Calculated properties

Within DFT (PBEsol), SrPbTi2O6 in I4mm is found to have a hole conductivity effective mass (directional harmonic mean) of 0.948 m_0.

Within DFT (PBEsol), beta-tridymite silica (-2.4% uniaxial strain along [11-20]) (remark: doubtful) is found to have a hole conductivity effective mass (directional harmonic mean) of 1.485 m_0.

Sc4InBN6 in P3m1 was studied in DFT (PBEsol), where its hole conductivity effective mass (directional harmonic mean) equals 0.628 m_0.

Within BLYP, PbMg3S4 in R3m (remark: doubtful) is found to have a hole conductivity effective mass (directional harmonic mean) of 2.369 m_0.

Within r2SCAN+rVV10, NaLuBiI in P4/mmm (remark: doubtful: the gap is so narrow that the bands may be inverted) is found to have a hole conductivity effective mass (directional harmonic mean) of 0.058 m_0.

In2AsAlN4 in I-4 was studied in LAK, where its hole conductivity effective mass (directional harmonic mean) equals 1.479 m_0.

Sn3TiS4Se4 in P3m1 was studied in PBE+D3(BJ) (remark: doubtful: the gap is so narrow that the bands may be inverted), where its hole conductivity effective mass (directional harmonic mean) equals 0.194 m_0.

Within r2SCAN+D3(BJ), Al2Ge4O11 in P-1 is found to have a hole conductivity effective mass (directional harmonic mean) of 3.293 m_0.